At the r²SCAN level, the β-TiAl2O5 (011) surface shows an ionization potential of 7.19 eV.
According to r²SCAN, the triclinic barium magnesium zinc sulfide BaMg8Zn15S24 (-111) surface [P1] has a surface energy of 0.45 J m⁻².
At the HSE level, triclinic tin tungsten oxide Sn3WO6 [P-1] shows a calculated direct band gap of 1.98 eV, a calculated band gap including spin-orbit coupling of 1.78 eV, a ρ_calc of 6.48 g/cc and an energy relative to competing phases of 124 meV/atom.
At the r²SCAN level, rhombohedral Ti8ON3 [R-3m] (no spin) shows a cell volume per atom of 12.4 A^3/atom.
According to r²SCAN, rhombohedral Ba3NaSbO6 [R-3c] has a bulk modulus B0 of 90 GPa.
At the r²SCAN with the RPA's correction level, a neutral lithium vacancy in cubic intermetallic LiMgIrGa [F-43m] shows a RPA-corrected lithium vacancy formation energy of 0.67 eV.
At the r²SCAN level, orthorhombic sodium barium oxide NaBa2O [Cmme] shows a shear modulus G of 5 GPa and a Young's modulus of 14 GPa.
At the r²SCAN level, monoclinic copper tin sulfide Cu5Sn2S7 [C2] shows a ρ_calc of 4.74 g/cc, an energy relative to competing phases of 2 meV/atom, an energy of cohesion of 3.76 eV atom⁻¹ and a density of states at the Fermi level of 0.37 per eV per atom.
At the r²SCAN+rVV10 level, Hf4ON [P2/m] shows a magnetic moment of 0.00 μB per atom.
At the HSE level, trigonal GeSi3O8 [P3_221] shows a formation energy from the elements of -2.61 eV atom⁻¹.
According to r²SCAN+rVV10, the (010) surface of Sc2Al3 [Fdd2] has a surface energy of 1.68 J m⁻².
According to r²SCAN, against HSE06's band edges, interstitial silver in clinoenstatite (MgSiO3) [P2_1/c] has an EC − ED of 1.54 eV, an energy of the defect's acceptor level (E_VBM = 0) of 5.18 eV and a deepest defect level measured from the nearest band edge of 1.54 eV.
According to r²SCAN, hexagonal scandium copper sulfide Sc4CuS2 [P6_3/mmc] (remark: the magnetic order is undecided) has a max. atomic moment of 0.26 μ_B, a volume magnetization μ0M of 0.00 T, a Fermi-level spin polarization magnitude of 0.00 % and an energy change from FM to the most stable non-FM ordering of -2 meV per magnetic atom.
At the HSE level, monoclinic Al2Cu2Te3S [C2] shows a calculated Eg of 2.10 eV.
According to r²SCAN, the (11-20) surface of Sb3AsTe6 [R3m] (remark: on (11−20), next to Sb and Te) has a kinetic barrier to dissociative adsorption of H2 gas with the r2SCAN meta-GGA of 0.99 eV and a DFT-r2SCAN transition-state energy for bond cleavage in H2 of 0.99 eV.
According to r²SCAN+rVV10, BaGa4 [I4/mmm] has a magnetic moment of 0.00 μB per atom.